Task: estimate the r2SCAN-D4/SMD//B3LYP-D4 result for H2O2 + Si(OH)2(GeH3)2 → Si(OH)2(OOH)(GeH3) + GeH4 (in water) (undissociated molecules at 1 mol/L in pure water, no explicit solvent) (remark: checked against only a few measurements).
Answer: reaction free energy at 25 °C -87.8 kJ mol⁻¹

Task: estimate the DLPNO-CCSD(T)/CBS//B3LYP-D4 plus ωB97M-V/SMD solvation result for H3PO4 + Hf(OH)3(OHf(OH)3) → P(O)(OH)2(OHf(OH)3) + Hf(OH)4 (in aqueous solution) (undissociated molecules at 1 mol/L in pure water, no explicit solvent) (remark: checked against only a few measurements).
Answer: reaction free energy at 25 °C -14.8 kJ mol⁻¹

Task: estimate the LC-ωPBE-D3(BJ)/SMD//B3LYP-D4 result for H2O + SiH(SiH3)2(OSiH3) → Si(OH)(SiH3)2(OSiH3) + H2 (in water) (undissociated molecules at 1 mol/L in pure water, no explicit solvent) (remark: checked against only a few measurements).
Answer: reaction free energy at 25 °C -69.0 kJ mol⁻¹

Task: estimate the PBE0-D3(BJ)/SMD//B3LYP-D4 result for the aqueous reaction HF + Si(OH)3(OSiF(OSi(OH)3)2) → Si(OH)4 + Si(OH)3(OSiF2(OSi(OH)3)) (undissociated molecules at 1 mol/L in pure water, no explicit solvent) (remark: checked against only a few measurements; the continuum hydrates HF too weakly).
Answer: reaction free energy at 25 °C -9.4 kJ mol⁻¹

Task: estimate the LC-ωPBE-D3(BJ)/SMD//B3LYP-D4 result for the aqueous reaction H2O + Si(SiH3)3(SiH2OH) → SiH2(OH)2 + SiH(SiH3)3 (undissociated molecules at 1 mol/L in pure water, no explicit solvent) (remark: checked against only a few measurements).
Answer: reaction free energy at 25 °C -88.7 kJ mol⁻¹

Q: What does LC-ωPBE-D3(BJ)/SMD//B3LYP-D4 give for the aqueous reaction HBr + Te(GeH3)(GeH2OH) → TeH(GeH3) + GeH2Br(OH) (undissociated molecules at 1 mol/L in pure water, no explicit solvent) (remark: checked against only a few measurements)?
A: The reaction free energy at 25 °C is -24.8 kJ mol⁻¹.

Q: What does PBE0-D3(BJ)/SMD//B3LYP-D4 give for the reaction between H2O2 and Al(OH)2(OAlF2(H2O))(H2O) in water yielding AlF2(OOH)(H2O) and Al(OH)3(H2O) (undissociated molecules at 1 mol/L in pure water, no explicit solvent) (remark: checked against only a few measurements)?
A: The reaction free energy at 25 °C is 62.4 kJ mol⁻¹.

Q: What does PBE0-D3(BJ)/SMD//B3LYP-D4 give for the SiF4 + H3PO4 reaction leading to HF + SiF3(OP(O)(OH)2) in an aqueous medium (undissociated molecules at 1 mol/L in pure water, no explicit solvent) (remark: checked against only a few measurements; the continuum hydrates HF too weakly)?
A: The reaction free energy at 25 °C is 34.7 kJ mol⁻¹.

Q: What does DLPNO-CCSD(T)/CBS//B3LYP-D4 plus ωB97M-V/SMD solvation give for the H3PO4 + Si(OH)4 reaction leading to H2O + Si(OH)3(OP(O)(OH)2) in an aqueous medium (undissociated molecules at 1 mol/L in pure water, no explicit solvent) (remark: checked against only a few measurements)?
A: The reaction free energy at 25 °C is 5.8 kJ mol⁻¹.

Q: What does ωB97M-V/SMD//B3LYP-D4 give for H2O2 + Sn(OH)2(CH3)(OSn(OH)2(CH3)) → Sn(OH)3(CH3) + Sn(OH)2(CH3)(OOH) (in water) (undissociated molecules at 1 mol/L in pure water, no explicit solvent) (remark: checked against only a few measurements)?
A: The reaction free energy at 25 °C is -0.4 kJ mol⁻¹ and the reaction electronic energy is 26.3 kJ mol⁻¹.

Q: What does LC-ωPBE-D3(BJ)/SMD//B3LYP-D4 give for H2O + Si(GeH3)2(SiH3)(SiH2OH) → SiH2(OH)2 + SiH(GeH3)2(SiH3) (in water) (undissociated molecules at 1 mol/L in pure water, no explicit solvent) (remark: checked against only a few measurements)?
A: The reaction free energy at 25 °C is -87.3 kJ mol⁻¹.

Q: What does LC-ωPBE-D3(BJ)/SMD//B3LYP-D4 give for H2O + Zr(OH)3(OZrF(OH)2) → ZrF(OH)3 + Zr(OH)4 (in water) (undissociated molecules at 1 mol/L in pure water, no explicit solvent) (remark: checked against only a few measurements)?
A: The reaction free energy at 25 °C is 5.6 kJ mol⁻¹.